Calculated properties

| formula | symmetry | method | result |
|---|---|---|---|
| ordered AlAs$_{0.125}$P$_{0.875}$ | #156 | SevenNet-l3i5 (machine-learned potential) | VRH shear modulus G 39.65 GPa; Young's modulus E in the Hill approximation 102.7 GPa; highest Gamma-point phonon wavenumber of the calculated cell 404.7 cm^-1; mixing enthalpy with respect to P63mc AlAs and P63mc AlP -0.045 meV/atom; ν (Hill average) 0.295; empirically estimated Vickers hardness 5.988 GPa |
| MnFe$_2$Co | #65 | MEAM (force field) | VRH shear modulus G 70.10 GPa; Young's modulus E in the Hill approximation 186.0 GPa; ν (Hill average) 0.326; speed of sound (longitudinal, polycrystalline) 5.829 km s⁻¹; isotropic aggregate V$_S$ 2.959 km s⁻¹; elastic Debye temperature θ$_D$ 435.0 K |
| ordered PbSe$_{0.5}$S$_{0.5}$ | #123 | DFT-PBE | VRH shear modulus G 27.89 GPa; Young's modulus E in the Hill approximation 70.38 GPa; mixing enthalpy with respect to Fm$\bar{3}$m PbS and Fm$\bar{3}$m PbSe 12.82 meV/atom; ν (Hill average) 0.262; speed of sound (longitudinal, polycrystalline) 3.370 km s⁻¹; isotropic aggregate V$_S$ 1.915 km s⁻¹ |
| AlGaPAs | #6 | PET-OMAD-S (machine-learned potential) | VRH shear modulus G 39.84 GPa; Young's modulus E in the Hill approximation 101.1 GPa; mixing enthalpy with respect to Pmn21 Al$_2$PAs and Pmn21 Ga$_2$PAs 4.216 meV/atom; ν (Hill average) 0.269; empirically estimated Vickers hardness 6.017 GPa; speed of sound (longitudinal, polycrystalline) 5.674 km s⁻¹ |
| LaYScAlO$_6$ | #146 | SevenNet-l3i5 (machine-learned potential) | VRH shear modulus G 77.97 GPa; Young's modulus E in the Hill approximation 200.2 GPa; highest Gamma-point phonon wavenumber of the calculated cell 687.9 cm^-1; ν (Hill average) 0.284; speed of sound (longitudinal, polycrystalline) 6.891 km s⁻¹; isotropic aggregate V$_S$ 3.787 km s⁻¹ |
| PdNi3 | Pmmm | MACE-MPA-0 (machine-learned potential) | VRH shear modulus G 77.33 GPa; Young's modulus E in the Hill approximation 204.1 GPa; ν (Hill average) 0.320; speed of sound (longitudinal, polycrystalline) 5.497 km s⁻¹; isotropic aggregate V$_S$ 2.829 km s⁻¹; elastic Debye temperature θ$_D$ 410.4 K |
| ordered LaMg$_{0.75}$Zn$_{0.25}$ | #229 | PET-MAD-S 1.6 (machine-learned potential) | VRH shear modulus G 15.28 GPa; Young's modulus E in the Hill approximation 39.90 GPa; highest Gamma-point phonon wavenumber of the calculated cell 206.1 cm^-1; mixing enthalpy with respect to Pm$\bar{3}$m LaZn and Pm$\bar{3}$m LaMg 26.02 meV/atom; ν (Hill average) 0.306; speed of sound (longitudinal, polycrystalline) 3.392 km s⁻¹ |
| PdPtGeSi | #31 | MACE-MPA-0 (machine-learned potential) | VRH shear modulus G 50.40 GPa; Young's modulus E in the Hill approximation 135.4 GPa; highest Gamma-point phonon wavenumber of the calculated cell 339.6 cm^-1; mixing enthalpy with respect to Pmn21 Pd$_2$GeSi and Pmn21 Pt$_2$GeSi -15.23 meV/atom; ν (Hill average) 0.343; speed of sound (longitudinal, polycrystalline) 4.463 km s⁻¹ |
| Ta3Nb | Fm-3m | PET-OMAD-S (machine-learned potential) | VRH shear modulus G 22.97 GPa; Young's modulus E in the Hill approximation 65.93 GPa; highest Gamma-point phonon wavenumber of the calculated cell 183.1 cm^-1; ΔE$_{mix}$ vs. Im$\bar{3}$m Ta and Im$\bar{3}$m Nb 3.872 meV/atom; ν (Hill average) 0.435; speed of sound (longitudinal, polycrystalline) 3.650 km s⁻¹ |
| Ca$_2$Si | #225 | MACE-MPA-0+D3(BJ) (machine-learned potential) | VRH shear modulus G 31.33 GPa; Young's modulus E in the Hill approximation 77.36 GPa; stiffness matrix element C11 105.9 GPa; stiffness matrix element C12 19.93 GPa; stiffness matrix element C44 25.30 GPa; ν (Hill average) 0.235 |
| ordered Ta$_{0.5}$Nb$_{1.5}$O$_5$ | #6 | DFT-PBE | VRH shear modulus G 20.83 GPa; Young's modulus E in the Hill approximation 47.16 GPa; mixing enthalpy with respect to Pbam Ta$_2$O$_5$ and Pbam Nb$_2$O$_5$ 0.767 meV/atom |
| ordered NiGe$_{0.25}$Si$_{0.75}$ | #6 | SevenNet-0 (machine-learned potential) | VRH shear modulus G 35.43 GPa; Young's modulus E in the Hill approximation 98.84 GPa; highest Gamma-point phonon wavenumber of the calculated cell 348.4 cm^-1 |
| ordered Si$_{0.75}$Ge$_{0.25}$ | #115 | PET-MAD-S 1.6 (machine-learned potential) | VRH shear modulus G 52.24 GPa; Young's modulus E in the Hill approximation 129.5 GPa; ΔE$_{mix}$ vs. Fd$\bar{3}$m Si and Fd$\bar{3}$m Ge 2.159 meV/atom; ν (Hill average) 0.240; speed of sound (longitudinal, polycrystalline) 6.975 km s⁻¹; isotropic aggregate V$_S$ 4.081 km s⁻¹ |
| Mg4SiGe | P4/mmm | DFT (LDA) | VRH shear modulus G 48.51 GPa; Young's modulus E in the Hill approximation 114.2 GPa; mixing enthalpy with respect to Fm$\bar{3}$m Mg$_2$Si and Fm$\bar{3}$m Mg$_2$Ge -0.064 meV/atom; ν (Hill average) 0.177; speed of sound (longitudinal, polycrystalline) 6.882 km s⁻¹; isotropic aggregate V$_S$ 4.309 km s⁻¹ |
| ZnSiN$_2$ | #160 | PET-MAD-S 1.6+D3(BJ) (machine-learned potential) | VRH shear modulus G 100.6 GPa; Young's modulus E in the Hill approximation 257.0 GPa; stiffness matrix element C11 356.0 GPa; stiffness matrix element C12 115.3 GPa; stiffness matrix element C13 99.91 GPa; stiffness matrix element C33 387.3 GPa |
| Ti$_6$AlTlN$_2$ | #225 | PET-OMat-S (machine-learned potential) | VRH shear modulus G 42.92 GPa; Young's modulus E in the Hill approximation 117.5 GPa; highest Gamma-point phonon wavenumber of the calculated cell 595.7 cm^-1; mixing enthalpy with respect to Pm$\bar{3}$m Ti$_3$TlN and Pm$\bar{3}$m Ti$_3$AlN 7.787 meV/atom; ν (Hill average) 0.368 |